Computed values

DFT (r2SCAN) run on (11-20)-oriented CsRbLa2O4 surface [No. 187], 3.7-Å-thick slab finished: surface energy = 0.6 J/m2
DFT-PBEsol run on Sc3SiTe2 [C2/m], I substituting for Te (site 2 of 3), 1 in 12 finished: density of states within about 0.4 eV of the Fermi level = 0.418 states/eV per atom